h-BN (P63/mmc), Be on B's site next to a vacancy of B, at the measured lattice, charge -1, spin 1/2, about C1 symmetry, nucleus: B with 3 N at 1.42 to 1.50 Å, 4.08 Å from the atom with the most spin | hybrid DFT (HSE06) (remark: in a test radical the isotropic part was over 25% off the all-electron value) | principal ¹¹B hyperfine coupling constant of smallest magnitude: 7.56 MHz | principal ¹¹B hyperfine coupling constant with the second-largest absolute value: 7.71 MHz | ¹¹B principal hyperfine component A_zz (largest in magnitude): 11.9 MHz | core contribution to A_iso(¹¹B): -0.74 MHz
GaAs, B-Ga pair (B_Ga–Ga_As), charge -1, spin 1/2, about Cs symmetry, nucleus: B with 1 Ga at 2.12 Å and 3 As at 2.15 Å, part of the defect, 2.12 Å from the atom with the most spin | hybrid DFT (HSE06) (remark: in a test radical the isotropic part was over 25% off the all-electron value) | principal ¹¹B hyperfine coupling constant of smallest magnitude: -9.30 MHz | principal ¹¹B hyperfine coupling constant with the second-largest absolute value: -9.50 MHz | ¹¹B principal hyperfine component A_zz (largest in magnitude): -10.0 MHz | core contribution to A_iso(¹¹B): 0.57 MHz